First-principles data

With r2SCAN+rVV10, we obtain for AlBN2 in Cm (+1% biaxial strain in the (100) plane) a longest distance from B to its first shell of neighbours of 1.522 Å and a strain normal to the (100) plane of -0.757 %.